Computed values

When K6NbAs3O (space group P213) is calculated with r2SCAN+rVV10, the conduction-band density-of-states effective mass is 1.0 m₀, the NC (300 K) is 2.7e+19 cm⁻³, the spacing of the two lowest CBs is 0.21 eV, the mh* is 12 m₀, the effective hole mass for density of states calculations is 14 m₀ and the hole effective density of states (Nv) at room temperature is 1.3e+21 cm⁻³. We ran r2SCAN meta-GGA on KAg2F4 (space group C2/c, No. 15) and found that its conduction-band density-of-states effective mass is 9.5 m₀, its NC (300 K) is 7.3e+20 cm⁻³, its energy distance to the next-lowest conduction band with the same spin orientation is 0.01 eV, its mh* is 28 m₀, its effective hole mass for density of states calculations is 20 m₀ and its hole effective density of states (Nv) at room temperature is 2.2e+21 cm⁻³.